First-principles data

Crystal  Symmetry  System  Theory  Remark  Defect formation energy at mid-gap [eV]  Defect charge state q (EF at midgap) [e]
Aurivillius-phase SrBi2Ta2O9  Cmc21  interstitial Ar, with the pure elements as reservoirs  r2SCAN with HSE06 band edges  a lower state may be missing; not checked against measurements  4.03  0.00